First-principles data

MgCd5 (P-62m) | PBE+D3(BJ) | electronic DOS in a window of about ±0.4 eV centered on the Fermi energy 0.264 states/eV per atom
V (Im-3m) | DFT-LDA | electronic DOS in a window of about ±0.4 eV centered on the Fermi energy 1.575 states/eV per atom | directionally averaged bare plasma frequency 8.508 eV | bulk resistivity × MFP, directional mean 3.328 10⁻¹⁶ Ω m²; vs measured: plasma energy 5.29 eV (from infrared Drude fit, optical)
α-ZrSi, at a (001) biaxial strain of -1.6% | GGA-PBEsol | electronic DOS in a window of about ±0.4 eV centered on the Fermi energy 0.302 states/eV per atom
TaSiAs (P4/nmm) | optB88-vdW | electronic DOS in a window of about ±0.4 eV centered on the Fermi energy 0.245 states/eV per atom
Ta3NbC4 (Pmmm) | GGA-PBEsol | electronic DOS in a window of about ±0.4 eV centered on the Fermi energy 0.321 states/eV per atom
NbWSSe3 (Pm), Cl substituting for Se (site 1 of 6), 16.7% Cl | r2SCAN+rVV10 (remark: doubtful) | electronic DOS in a window of about ±0.4 eV centered on the Fermi energy 0.258 states/eV per atom
Au1 In1 Sb2 (No. 160), substitutional magnesium on the indium site, substituted fraction x = 1/7 | DFT-LDA | electronic DOS in a window of about ±0.4 eV centered on the Fermi energy 0.656 states/eV per atom
C1 N2 Ti1 W2 (No. 187), substitutional bismuth on the tungsten site, substituted fraction x = 1/8 | rev-vdW-DF2 | electronic DOS in a window of about ±0.4 eV centered on the Fermi energy 0.341 states/eV per atom
Ac1 N1 (No. 186) | LAK | electronic DOS in a window of about ±0.4 eV centered on the Fermi energy 0.032 states/eV per atom
Cr3Ge2 (P-6m2) | r2SCAN meta-GGA | electronic DOS in a window of about ±0.4 eV centered on the Fermi energy 0.702 states/eV per atom
C2 Ge1 Si2 Sn1 (No. 156), neutral carbon vacancy defect (next to 4 Si), 24-site supercell | GGA-PBEsol | electronic DOS in a window of about ±0.4 eV centered on the Fermi energy 0.223 states/eV per atom
Sn8Ge4Pb3Si (P3m1) | GGA-PBEsol | electronic DOS in a window of about ±0.4 eV centered on the Fermi energy 0.227 states/eV per atom | energy relative to the composition-weighted average of Sn2GeSi and Sn2GePb in their P3m1 forms -4.833 meV per atom
CoNi3Si8 (Pmmm), Fe substituting for Ni (site 2 of 2), 1 in 6 | LAK (remark: doubtful) | electronic DOS in a window of about ±0.4 eV centered on the Fermi energy 0.189 states/eV per atom
Ba1 O6 Sr1 Ta2 (No. 123) | r2SCAN meta-GGA | electronic DOS in a window of about ±0.4 eV centered on the Fermi energy 0.238 states/eV per atom
As1 Cu1 Mg1 (No. 129) | vdW-DF-cx | electronic DOS in a window of about ±0.4 eV centered on the Fermi energy 0.071 states/eV per atom
As1 Sn3 Te7 Zr1 (No. 8), closely spaced impurity pair | r2SCAN meta-GGA (remark: doubtful: the cells may differ in a second way, such as a distortion that only some of them made, so their differences needn't come from the stated change) | electronic DOS in a window of about ±0.4 eV centered on the Fermi energy 0.209 states/eV per atom